DFT results

| compound | theory | shortest Cd-O bond length (center to ligand) [Å] | maximum Cd-O distance between the central atom and its ligands [Å] | IAO charge on the central Cd [e] | central-atom Cd charge from Bader charge analysis [e] | d(M···M), M = central atom [Å] |
|---|---|---|---|---|---|---|
| gaseous [Cd(OiPr)2]2 | PBE0-D3(BJ) | 2.005 | 2.156 | 1.44 | 1.24 | 3.331 |